DFT results

Within rVV10, a 2D slab of tetragonal SiSe2 (space group P-4m2, no. 115) (2 layers) is found to have a theoretical Eg of 0.80 eV. In the lab, bulk SiSe2 (phase not stated) shows a band gap of 2.4 eV.

Within Stillinger-Weber (force field), rhombohedral Cd4HgSe5 (space group R3m, no. 160) (remark: without LO-TO splitting) is found to have a highest optical phonon frequency at Γ of 258 1/cm.

trigonal Ba7Sr4Ca (10-10) (space group P-3m1, no. 164) (5.8 Å film) was studied in BEEF-vdW, where its theoretical Eg equals 0.00 eV.

orthorhombic Cu2CdSiS2Te2 (space group Fmm2, no. 42) was studied in HSE06, where its unit cell dimension a equals 8.179 angstrom, its lattice parameter b equals 8.335 angstrom, its unit cell dimension c equals 11.08 angstrom, its density equals 5.161 g/cm3, its average nearest-neighbor distance ⟨dNN⟩ equals 2.359 angstrom and its mean separation ⟨d⟩ between copper and its 4 closest neighbors equals 2.477 angstrom.